Simulation summary

Within RPBE, wurtzite InN is found to have a theoretical HOMO-LUMO energy gap ΔE_HL of 0.000 eV.
A neutral In vacancy in GaInBAs₃ (P3m1, no. 156) (24-atom host supercell, chemical potentials taken from the elemental phases) was studied in PET-MAD-S 1.6 (machine-learned potential), where its formation energy E_f equals 2.2 eV.
a fcc Pd(111) slab (film 13.7 angstroms in thickness) was studied in GGA-PBEsol, where its theoretical band gap equals 0.0 eV. In the lab, bulk Pd (Fm-3m) shows a band gap of 0 eV (a metal, no gap).
a Ta₂O₅(010) slab (Cmmm, no. 65) (film 19.5 angstroms in thickness) was studied in GGA-PBEsol, where its ionisation energy equals 5.6 eV.
Pd₃NiGeSi₃ (Pm, no. 6) was studied in DFT-LDA (remark: doubtful: it includes the strain energy of another functional's geometry), where its E_form equals -0.6 eV per atom.
Within GGA-PBE, a ZrHf₃N₄(112̄0) slab (R3̄m, no. 166) (film 8.0 angstroms in thickness) is found to have a mean distance to the closest neighbouring atom of 2.173 Å, a film thickness (nucleus to nucleus) of 6.504 Å and a minimum interatomic distance of 2.114 Å.
Within GGA-PBE, an eta-Sn₄Au(001) slab (Ccce, no. 68) (film 13.3 angstroms in thickness) is found to have a surface energy σ of 0.4 J/m2.
Within HSEsol, substitutional Sn on the Bi site in a sheet of BiSbS₃ (site fraction 1/4) (remark: doubtful) is found to have a total spin magnetic moment of the cell of 0.500 μ_B and a largest atomic spin magnetic moment of 0.125 μ_B.
a PtCs₂C₂(112̄0) slab (P3̄m1, no. 164) (film 11.5 angstroms in thickness) was studied in PBE0@PBE, where its electron affinity (EA) equals 0.7 eV.
A neutral Ti-on-Hf antisite (site 2 of 2) in NbTi₂Hf₂N₅ (Cm, no. 8) (calculated in a cell of 30 atoms) was studied in DFT-LDA, where its DOS within ~0.4 eV of E_F equals 0.388 states/eV per atom.
Within GGA-PBEsol, B substituting for N in Hf2Mo2CN (Cmmm) (1 in 4) is found to have a cell parameter a of 6.968 Å, a lattice parameter b of 7.645 Å, a unit-cell edge length c of 3.140 Å, a ⟨d_NN⟩ (dopant site, 6-fold coordination) of 2.221 Å and a change in average atomic volume of 1.381 %.
Within PBE+D3, substitutional Pb on the Ga site (site 2 of 4) in Ga₄TeSe₂S (P3m1, no. 156) (site fraction 1/16) (remark: doubtful: it includes the strain energy of another functional's geometry) is found to have an energy of substitution of 1.4 eV.